r2SCAN predicts that La2AlGe2 (C2/m) has a CIELAB lightness L* of 74, a CIELAB a* of 1, a CIELAB b* (+ yellow, − blue) of 1 and a C* value in CIELAB color space of 1.